Calculated properties

Calculations on a dilute Te solute in Ti3ZnN [Pm-3m] with r²SCAN (remark: it replaces Zn; with a chemical potential of -0.54 eV for the replaced atom) yield an impurity solution energy relative to its pure element of 0.41 eV.
With r2SCAN+rVV10 with HSE06 band edges, we obtain for a Sb-for-Sn substitution in stannous monofluorophosphate (SnPO3F) [#14] (at the chemical potential limit most favorable to the defect) (remark: further charges may be stable) an E_form at the VBM (q = +1) of -1.18 eV, an E_form at the VBM (q = 0) of 1.77 eV and an E_form at the VBM (q = -1) of 4.87 eV.
Calculations on the MoZn6(100) surface [#225] (terminated by 4 Zn over MoZn2 and, on the other side, terminated by MoZn2 over 4 Zn) with r²SCAN yield a surface energy averaged over both terminations of 1.60 J/m^2 and a tensile surface stress averaged over both faces and all in-plane directions of 0.9 N/m.
With r²SCAN, we obtain for a chemically disordered alloy of NbxTa1−xAl3 (x = 0.25) [#139] a mixing enthalpy of -0.6 meV per atom, a regular-solution interaction parameter of -0.014 eV per shared site, a ρ_calc of 6.36 g cm⁻³ and a unit-cell volume increase over the Vegard value of 0.0 %.
With PBE0, we obtain for an oxygen divacancy (Va_{O}–Va_{O}) in hafnium zirconate (HfZrO4) [#7] (long-range-ordered alloy) a metastable transition level ε(0/-) measured from the VBM of 5.38 eV and a metastable transition level ε(-/2-) measured from the VBM of 5.32 eV.
With r2SCAN+rVV10, we obtain for the Ba2BiInSe5(100) surface [#36] (terminated by half a layer of Ba2BiInSe5 over Ba2BiInSe5) a surface energy per unit area of 0.72 J/m^2.
With r²SCAN, we obtain for a dilute solid solution of tin in AgCu7 [#225] (remark: it replaces Ag) a solution enthalpy at the solid solubility limit of 0.06 eV and a solute misfit volume of 4.1 Å³ per solute atom.
Calculations on the Au4PdSr(10-11) surface [#187] (terminated by half a layer of Pd over Au) with r²SCAN yield an E_vac − EF of 4.50 eV.
With r²SCAN, we obtain for Ta3Te4 [#12] a net magnetic moment μ of 0.00 Bohr magnetons per atom.
With r2SCAN+rVV10 with HSE06 band edges, we obtain for a vacant In site in CdInPS [#160] (remark: further charges may be stable) an E_ZPL (electron capture, initial charge +3) of 1.02 eV, a Franck–Condon shift for electron capture at charge +3 of 0.62 eV, an average phonon energy ⟨ħω⟩ for electron trapping at a defect of charge +3 of 12 meV, a lower bound to the Huang-Rhys S factor for electron capture at a centre in charge state +3 of 51.5 and a configuration-coordinate crossing-point barrier for electron capture by the +3 charge state of 0.06 eV.
With HSE06, we obtain for the CdHgTe2(01-18) surface [#160] (terminated by CdHgTe2 over CdHgTe2, from the bulk band edges) an E_vac − E_VBM of 5.41 eV.
Calculations on a F-for-S substitution in calcium gallium sulfide (CaGa2S4) [#70] (32h position, fractional coordinates 0.0, 0.34, 0.5) with HSE06 yield a transition level ε(+/-) measured from the VBM of 2.52 eV and a transition level ε(+/-) measured down from the CBM of 1.43 eV.